First-principles data

Within DFT (LDA), La5FeAg2(100) in No. 55 (thickness t = 9.1 Å) is found to have a D(E) averaged from about 0.2 eV below to about 0.2 eV above E_F of 1.089 states/eV per atom.
Within DFT-PBEsol, FeCuAl(100) in No. 129 (thickness t = 7.3 Å) is found to have a D(E) averaged from about 0.2 eV below to about 0.2 eV above E_F of 0.529 states/eV per atom, a spin polarization around the Fermi energy of -36.68 % and a largest atomic spin magnetic moment of 2.716 Bohr magnetons.
Within DFT-r2SCAN, Au3Sn2Bi(010) in No. 11 (thickness t = 8.4 Å) is found to have a D(E) averaged from about 0.2 eV below to about 0.2 eV above E_F of 0.397 states/eV per atom.
Mn2Fe3Pt2Ni3(110) in No. 99 (thickness t = 3.7 Å) was studied in r2SCAN+rVV10 (remark: not the ground state), where its D(E) averaged from about 0.2 eV below to about 0.2 eV above E_F equals 0.586 states/eV per atom and its largest atomic spin magnetic moment equals 4.396 Bohr magnetons.
Within DFT (LDA), the (110) surface of MgScHfFe in P4mm (10.8 Å film) is found to have a D(E) averaged from about 0.2 eV below to about 0.2 eV above E_F of 0.787 states/eV per atom.
Within DFT-r2SCAN, the (101) surface of Zr4ZnGa in P4/mcc (6.1 Å film) is found to have a D(E) averaged from about 0.2 eV below to about 0.2 eV above E_F of 1.104 states/eV per atom.
Nb2CN(100) in No. 44 (thickness t = 8.9 Å) was studied in DFT-r2SCAN, where its D(E) averaged from about 0.2 eV below to about 0.2 eV above E_F equals 0.542 states/eV per atom.
ordered Nb2CSi0.5Ge0.5(11-20) in No. 187 (thickness t = 6.4 Å) was studied in DFT-r2SCAN (remark: doubtful), where its D(E) averaged from about 0.2 eV below to about 0.2 eV above E_F equals 0.511 states/eV per atom.
Within mBEEF, the (100) surface of TlFeS2 in C2/m (10.1 Å film) (remark: not the ground state; doubtful) is found to have a D(E) averaged from about 0.2 eV below to about 0.2 eV above E_F of 0.876 states/eV per atom.
Within DFT (LDA), Pt3Sn4 in C2/m is found to have a D(E) averaged from about 0.2 eV below to about 0.2 eV above E_F of 0.322 states/eV per atom.
Within DFT-HSE06, the (11-20) surface of W4Mo3 in R3m (11.1 Å film) is found to have a D(E) averaged from about 0.2 eV below to about 0.2 eV above E_F of 0.509 states/eV per atom.
ThAu2Si2(100) in No. 139 (thickness t = 6.5 Å) was studied in DFT-r2SCAN, where its D(E) averaged from about 0.2 eV below to about 0.2 eV above E_F equals 0.499 states/eV per atom.